{"formula": "a-InGaZnO4 at a low density of 4.75 g/cm³", "case": "O atom (bonded to 1 In and 3 Zn; 2.94 Å from the defect) at an O vacancy holding two H (charge 0; as two H on metals; the missing O was bonded to 2 In, 1 Ga and 1 Zn; nearest metals Zn at 2.0 Å, Ga at 2.4 Å, In at 2.5 Å, In at 2.5 Å and Ga at 3.3 Å)", "xc": "HSE06 on r²SCAN geometries", "remark": "such values missed their lab check; a learned potential made the glass", "C_Q(¹⁷O) [MHz]": -2.04}